compound  theory  remark  result
fcc Ag (100) on orthorhombic BaGeO₃ (001)  r2SCAN+rVV10  -  shortest distance across 2.36 Å; interface dipole 1.52 eV
a-La₀.₈Nb₀.₂O₁.₇ deposited on monolayer WS₂  r2SCAN with hybrid band edges  a learned potential made the glass; this method failed its lab check  electron barrier 3.035 eV; hole barrier 0.305 eV
Zn (0001)/Nb₂O₅ (100) (B-type pentoxide type)  r2SCAN+rVV10  -  spacing 2.33 Å
film of cubic ScAl₃ (110) on defect chalcopyrite ZnAl₂Te₄ (100)  r2SCAN+rVV10 with HSE06 band edges  this method failed a lab check: a barrier's change between two metals on one substrate  electron barrier 1.23 eV; hole barrier 0.97 eV
TiB₂/AlSb (001)  DFT-r2SCAN  -  interface energy 2.06 J/m²
Cmcm CaTi2O4(001) on P63/mmc MoSe2(0001)  r2SCAN+rVV10  -  shortest distance across 2.94 Å; interface dipole -1.47 eV
Au (111)/NaF (001) (rock salt type)  r2SCAN+rVV10  this method failed a lab check: a work of adhesion's change between two substrates  work of separation 0.39 J/m²; work of adhesion (at most twice the metal's surface energy) 0.39 J/m²; contact angle 133 degrees
film of crystalline MoTa on a-ZrO₂  r2SCAN with HSE06 band edges  a learned potential made the glass; doubtful  hole barrier 3.998 eV
film of Y₃Pt on a-Al₂O₃  DFT-r2SCAN  a learned potential made the glass; this method failed a lab check: effective work function on HfO₂  effective work function 3.387 eV
monolayer antimonene stacked on monolayer ZrNBr  HSE06 with r2SCAN's spin-orbit shift  -  calculated lower sheet's gap 2.579 eV; calculated upper sheet's gap 1.466 eV
InₓGa₁₋ₓP (x = 0.75)/AlP₁₋ₓSbₓ (x = 0.125) heterojunction, strained to GaAs (110)  HSE06 + SOC  -  electron barrier from the first layer into the second -0.113 eV; hole barrier from the first layer into the second 0.175 eV; calculated first layer's gap 1.621 eV; calculated second layer's gap 1.683 eV
CuAu(101) on Si-ended RuSi(111) (caesium chloride structure)  r2SCAN+rVV10  -  work of separation 2.49 J/m²; work of adhesion (at most twice the metal's surface energy) 2.49 J/m²; contact angle 40 degrees; spacing 1.83 Å
hexagonal Ti₂AlC (0001) on orthorhombic TlI (010)  r2SCAN+rVV10  -  shortest distance across 2.75 Å; interface dipole 0.65 eV
hexagonal NbN (10-10) on hexagonal Na₃Sb (0001)  r2SCAN+rVV10  this method failed a lab check: work of separation  work of separation 0.67 J/m²
SrHf0.5Ti0.5O3/AgNbO3 on KTa0.75Nb0.25O3(001)  a dielectric-dependent hybrid + SOC  -  hole barrier from the first layer into the second -1.038 eV; calculated first layer's gap 4.734 eV; calculated second layer's gap 2.241 eV
film of hexagonal Zr (0001) on hexagonal CdSe (0001)A  r2SCAN+rVV10 with HSE06 band edges  this method failed a lab check: a barrier's change between two metals on one substrate  electron barrier -0.33 eV; hole barrier 1.79 eV